Q: What does MS1 give for the (100) facet of VRh2Pt (Ama2) (thickness t = 4.3 Å)?
A: The electronic DOS in a window of about ±0.2 eV centered on the Fermi energy is 1.277 states/eV per atom.

Q: What does DFT-LDA give for a film, in (100) orientation, of SrAuBi2 (approximately 7 Å thick, indexed in the unit cell of the ordered structure)?
A: The work function is 3.38 eV.

Task: estimate the DFT (PBEsol) result for Zr2TaFe (P4mm).
Answer: volume per atom 17.8 Å^3/atom

Task: estimate the PBEsol+DMFT result for the (010) surface of Ru2Co3Ni2 (Cm) (5.3 Å film).
Answer: maximum dynamically screened moment of a d shell in the paramagnetic state 1.102 μB, largest instantaneous d-shell magnetic moment 1.714 μB and effective mass enhancement 2.268

Task: estimate the HISS result for the (010) facet of ScInAlN3 (C2/c) (thickness t = 9.3 Å).
Answer: calculated band gap E_g 1.19 eV

Q: What does DFT (PBEsol) give for a neutral W-site vacancy (v_W) (site 3 of 4) in V5W11 (P4/mmm) (32-atom cell, W-rich growth conditions)?
A: The E_f is 4.37 eV.

Q: What does r2SCAN meta-GGA give for the (110) surface of TiV2Mo (F-43m) (8.6 Å film)?
A: The work function is 4.61 eV.

Task: estimate the MGGAC result for a neutral K vacancy (site 1 of 2) in RbK2SbBr6 (R3) (40-atom cell).
Answer: calculated largest gap near E_F 3.554 eV and calculated energy of the lowest unoccupied state relative to the highest occupied state 0.000 eV

Q: What does AK13 give for an Al-for-Si substitution (AlSi) in Ag2ZnSiTe4 (I-42m) (1 in every 5 substituted)?
A: The calculated largest gap near E_F is 1.010 eV and the calculated energy of the lowest unoccupied state relative to the highest occupied state is 0.000 eV.

Q: What does r2SCAN meta-GGA give for Ca5Ag2Al (Fmmm)?
A: The lattice constant a is 11.37 Å, the b-axis length is 11.37 Å and the c is 14.78 Å.

Task: estimate the HSE06 hybrid DFT result for a Hf-for-Zr substitution (HfZr) (7-fold site) in Zr5Sn4 (P6_3/mcm) (1 in every 20 substituted).
Answer: electronic DOS in a window of about ±0.4 eV centered on the Fermi energy 0.440 states/eV per atom

Task: estimate the r2SCAN meta-GGA result for ordered Hf0.5Ti0.5N (I4_1/amd).
Answer: lattice constant a 4.399 Å, c 8.786 Å, density ρ 9.936 g cm⁻³, average nearest-neighbour interatomic distance 2.191 Å and minimum interatomic distance 2.189 Å

Q: What does PBEsol+U give for a Bi-for-Mg substitution (BiMg) (4-fold site) in Mg2SiO4 (Cmc2_1) (1 in every 20 substituted)?
A: The total spin magnetic moment of the cell is 0.999 μB and the largest single-site spin moment (m_max) is 0.162 μB.

Q: What does r2SCAN meta-GGA give for the (0001) surface of VPt3 (P63/mmc) (6.7 Å film)?
A: The average nearest-neighbour interatomic distance is 2.649 Å, the film thickness t from the outermost nuclear positions is 4.491 Å and the minimum interatomic distance is 2.601 Å.

Q: What does r²SCAN+D3(BJ) give for a sheet of Ti2CF2 (P-3m1) (1 layer)?
A: The work function is 4.62 eV.

Q: What does DFT-LDA give for the (001) surface of SrPd4Si2 (P42/mnm) (3.8 Å film) (remark: doubtful: it includes the strain energy of another functional's geometry)?
A: The surface energy is 1.67 J/m^2.